Computed values

Crystal	Case	Method	Remark	¹⁷O NMR quadrupolar coupling parameter C_Q [MHz]
underdense amorphous InGaZnO4 of density 5.53 g/cm³	O atom (bonded to 1 In and 2 Zn; 2.49 Å from the defect) at interstitial H (charge -1; as H on metal; nearest metals Zn at 1.6 Å, In at 2.0 Å, Zn at 3.2 Å, Zn at 3.3 Å and In at 3.7 Å)	HSE06 on r2SCAN geometries	such values missed their lab check; a learned potential made the glass; usually not the lowest form at this charge	5.75